DFT results

crystal & space group & system & functional & result & measured \\
\hline
TaMoCo6 & P-6m2 & -1.5% biaxial strain in the (0001) plane & PBEsol & unit cell dimension a 4.993 Å; cell parameter along the c axis 4.099 Å; density 11.83 g/cm3; average nearest-neighbour interatomic distance 2.423 Å; shortest Ta nearest-neighbour distance 2.497 Å; longest Ta–neighbour distance in the first coordination sphere 2.548 Å & - \\
ErGdAl$_6$ & R3m & - & PBE+U & unit cell dimension a 6.194 Å; cell parameter along the c axis 42.36 Å & - \\
rhombohedral InSe & - & under an applied pressure of 4.5 GPa & PBE+D3(BJ) & unit cell dimension a 3.910 Å; cell parameter along the c axis 23.72 Å; density 6.147 g/cm3; average nearest-neighbour interatomic distance 2.614 Å; shortest In nearest-neighbour distance 2.612 Å; longest In–neighbour distance in the first coordination sphere 2.723 Å & InSe (rhombohedral, R3m) at ambient pressure: a = 4 Å (X-ray diffraction), density = 5.59 g/cm³ \\
HfSnS$_4$ & Cmmm & biaxial ε$_∥$ = -2%, (001) plane & PBE & unit cell dimension a 8.387 Å; cell parameter along the b axis 8.537 Å; cell parameter along the c axis 3.828 Å; density 5.155 g/cm3; average nearest-neighbour interatomic distance 2.525 Å; shortest Hf nearest-neighbour distance 2.517 Å & - \\
CaZrRh2In10 & Pmmm & - & PBE & unit cell dimension a 4.653 Å; cell parameter along the b axis 7.425 Å; cell parameter along the c axis 9.326 Å; density 7.655 g/cm3; average nearest-neighbour interatomic distance 2.886 Å; shortest Rh nearest-neighbour distance 2.757 Å & - \\
CoF2 & P42/mnm & -3% biaxial strain in the (001) plane & PBEsol & unit cell dimension a 4.513 Å; cell parameter along the c axis 3.261 Å; density 4.847 g/cm3; average nearest-neighbour interatomic distance 1.951 Å; shortest F nearest-neighbour distance 1.951 Å; longest F–neighbour distance in the first coordination sphere 2.049 Å & unstrained CoF2 (P42/mnm): density = 4.46 g/cm³ (298 K); unstrained CoF2 (rutile type, P42/mnm): a = 4.699, c = 3.196 Å \\
CaSc$_2$Sn$_2$ & P4mm & - & PBEsol & unit cell dimension a 4.946 Å; cell parameter along the c axis 6.953 Å; density 3.587 g/cm3; average nearest-neighbour interatomic distance 2.878 Å; shortest Sn nearest-neighbour distance 2.789 Å; longest Sn–neighbour distance in the first coordination sphere 3.062 Å & - \\
Sr$_2$CrFeO$_5$ & Fmm2 & - & PBE+U & unit cell dimension a 7.862 Å; cell parameter along the b axis 8.003 Å; cell parameter along the c axis 16.23 Å & - \\